Computed values

Within RPBE, CO adsorbed on clean tetragonal W$_{2}$N(001) (β-Mo$_{2}$N type) (associative (non-dissociative) adsorption at 0.68 nm⁻²) (remark: the surface is metastable, as it has a lower form) is found to have a length of the shortest adsorbate-to-surface C-W bond of 2.03 Å.